{"compound": "Ge₁₅O₄₈Ti₈W (110) surface", "space_group": "P1", "method": "r2SCAN", "surface energy σ [J/m²]": 0.7}
{"compound": "ScTe₂Tl (101̄7) surface", "space_group": "R3̄m", "method": "r²SCAN+rVV10", "surface energy σ [J/m²]": 0.4}
{"compound": "Ba₆O₁₆Sn₅ (001) surface", "space_group": "I4/mmm", "method": "r2SCAN", "surface energy σ [J/m²]": 0.5}
{"compound": "Ag₃Te₄V (311) surface", "space_group": "P4̄3m", "method": "r2SCAN", "remark": "may be polar", "surface energy σ [J/m²]": 0.3}
{"compound": "Al₄Re₂₄Ta (100) surface", "space_group": "I4̄3m", "method": "r2SCAN", "surface energy σ [J/m²]": 2.7}
{"compound": "InP2O2N3", "space_group": "Cm", "system": "(010) surface", "method": "r2SCAN", "surface energy σ [J/m²]": 1.9}
{"compound": "dihafnium nitride (011̄2) surface", "space_group": "P3̄m1", "method": "r2SCAN", "surface energy σ [J/m²]": 2.2}
{"compound": "Ba₁₆O₂₃Pt₈Se (021) surface", "space_group": "Amm2", "method": "r2SCAN", "remark": "may be polar", "surface energy σ [J/m²]": 0.8}
{"compound": "HfNb₄C₃NH (301̄) surface", "space_group": "Cm", "method": "PBEsol", "surface energy σ [J/m²]": 1.9}
{"compound": "C₃NTi₃V (100) surface", "space_group": "I4₁32", "method": "r2SCAN", "surface energy σ [J/m²]": 1.6}
{"compound": "AcIr₂Si₂ (110) surface", "space_group": "P2₁/c", "method": "r2SCAN", "surface energy σ [J/m²]": 1.3}
{"compound": "Hf₃N₈Nb₄ (112̄3) surface", "space_group": "P6₃/mmc", "method": "r2SCAN", "surface energy σ [J/m²]": 2.6}